Simulation summary

r²SCAN+rVV10 gives trigonal MoGeO2 [P3m1] a volume per atom of 12.1 A^3/atom.

PET-MAD-S 1.6 (machine-learned potential) gives monoclinic copper aluminum gallium telluride Cu3AlGa2Te6 [Cm] (40% unlike-species pairs, Cm ordering) a volume per atom of 27.6 A^3/atom.